Simulation summary

Formula	Symmetry	System	Functional	Remark	Result
Ru	-	+3% uniaxial strain along [0001], other dimensions held	DFT (PBEsol)	-	DOS near E_F (about ±0.2 eV) 0.831 states/eV per atom; Fermi-surface average of v_F 6.390 10⁵ m/s; uniaxial normal stress (compression negative) 19.41 GPa
V4N2AsSb	P-6m2	-	DFT (PBEsol)	-	cell volume per atom 12 A^3/atom
Sc3InBN5	Imm2	-	r2SCAN+SOC	-	directionally averaged hole effective mass (harmonic mean) 0.713 mₑ
YFe2S3	P-3m1	-	PET-OMat-S (machine-learned potential)	not the ground state	E_form -0.8 eV/atom